First-principles data

Calculations on perovskite CaTiO3 with 1 Ga substituting for Ti and 1 H interstitial per 8 formula units (lowest arrangement found, stress-free, space group P1, pseudocubic axes a ≤ b ≤ c) with PBEsol on r2SCAN+rVV10 geometries (remark: not checked against measurements) yield a mean Born effective charge of Ga along a of 4.16 e, a mean Born effective charge of Ga along b of 4.21 e, a mean Born effective charge of Ga along c of 3.69 e, a mean Born effective charge of O along a of -2.92 e, a mean Born effective charge of O along b of -2.93 e and a mean Born effective charge of O along c of -2.89 e.
Calculations on anatase TiO2 with 2 Ga for Ti and 2 Sb for Ti in 8 formula units (lowest arrangement found, stress-free, space group P2, the ideal anatase cell's axes a ≤ b) with PBEsol on r2SCAN+rVV10 geometries (remark: not checked against measurements) yield a mean Born effective charge of Ga along a of 3.90 e, a mean Born effective charge of Ga along b of 3.90 e, a mean Born effective charge of Ga along c of 3.56 e, a mean Born effective charge of O along a of -2.53 e, a mean Born effective charge of O along b of -2.53 e and a mean Born effective charge of O along c of -2.36 e.
With PBEsol on r2SCAN+rVV10 geometries, we obtain for perovskite BaTiO3 with 1 Ga for Ti and 1 F for O in 8 formula units (lowest arrangement found, stress-free, space group Cm, pseudocubic axes a ≤ b ≤ c) (remark: not checked against measurements) a mean Born effective charge of Ga along a of 4.47 e, a mean Born effective charge of Ga along b of 4.47 e, a mean Born effective charge of Ga along c of 3.59 e, a mean Born effective charge of O along a of -3.06 e, a mean Born effective charge of O along b of -3.06 e and a mean Born effective charge of O along c of -2.71 e.